CoPt2Zn [P4/mmm] was studied in r²SCAN, where its highest magnetic moment on any atom equals 2.18 μB, its magnetisation μ0M equals 0.00 T, its magnitude of the spin polarization at the Fermi level equals 0.00 % and its energy by which FM order is favored over the best competing order equals -105.2 meV per magnetic atom.